First-principles data

At the ωB97X-D3(BJ) level, the transition state of the gas-phase protolysis MoH2Cp2 + CH3CH2OH → MoH(CH3CH2O)Cp2 + H2 (singlet PES) shows a r_H–H (bond being formed) of 0.96 angstrom and a Mayer bond order for the newly forming hydrogen–hydrogen bond of 0.58.